Na1 Sb1 Se1 Te1 (Pmn21), two-dimensional (2D) nanosheet, 1 ML; HSE06; ionization potential 4.77 eV
B4 Fe1 Mg1 (P6/mmm); LDA; density of states within about 0.2 eV of the Fermi level 0.389 states/eV per atom; spin polarisation near the Fermi level 1.04 %; largest spin moment on one atom 2.266 μB
C5 Mo4 W1 (Amm2); optB88-vdW; density of states within about 0.4 eV of the Fermi level 0.205 states/eV per atom
Ga1 Pd2 Sb1 (Pmn21), (100) surface, d_slab = 7.4 Å; PBE; density of states within about 0.2 eV of the Fermi level 0.445 states/eV per atom